Computed values

We ran DFT-r2SCAN on CuAu3Ga2Al2Te8 (No. 81) and found that its Λ50 at 300 K (phonon BTE, r2SCAN) is 5.6 nm, its average lattice thermal conductivity κL at 300 K without isotope scattering (Boltzmann transport equation, r2SCAN) is 0.39 W m-1 K-1 and its four-phonon contribution to the total scattering rate of heat-carrying phonons at 300 K (BTE, r2SCAN) is 28.7 %. We ran DFT-r2SCAN on Gd2GeO5 (No. 14) and found that its Λ50 at 300 K (phonon BTE, r2SCAN) is 15.4 nm and its four-phonon contribution to the total scattering rate of heat-carrying phonons at 300 K (BTE, r2SCAN) is 10.6 %. We ran DFT-r2SCAN on LiVS2 (No. 157) and found that its Λ50 at 300 K (phonon BTE, r2SCAN) is 17.2 nm and its four-phonon contribution to the total scattering rate of heat-carrying phonons at 300 K (BTE, r2SCAN) is 11.9 %. We ran DFT-r2SCAN on MgMnTeO6 (No. 163) and found that its Λ50 at 300 K (phonon BTE, r2SCAN) is 48.7 nm and its four-phonon contribution to the total scattering rate of heat-carrying phonons at 300 K (BTE, r2SCAN) is 4.2 %. We ran r2SCAN+rVV10 on GdOBr (No. 129) and found that its Λ50 at 300 K (phonon BTE, r2SCAN) is 21.1 nm and its four-phonon contribution to the total scattering rate of heat-carrying phonons at 300 K (BTE, r2SCAN) is 10.5 %. We ran DFT-r2SCAN on ZnCo3S4 (No. 156) and found that its Λ50 at 300 K (phonon BTE, r2SCAN) is 303.2 nm and its four-phonon contribution to the total scattering rate of heat-carrying phonons at 300 K (BTE, r2SCAN) is 19.1 %. When Fe2VSe3 (No. 11) is calculated with r2SCAN+rVV10, the Λ50 at 300 K (phonon BTE, r2SCAN) is 57.4 nm and the four-phonon contribution to the total scattering rate of heat-carrying phonons at 300 K (BTE, r2SCAN) is 4.3 %. We ran DFT-r2SCAN on Sc2IrO6 (No. 136) and found that its Λ50 at 300 K (phonon BTE, r2SCAN) is 66.0 nm and its four-phonon contribution to the total scattering rate of heat-carrying phonons at 300 K (BTE, r2SCAN) is 4.1 %.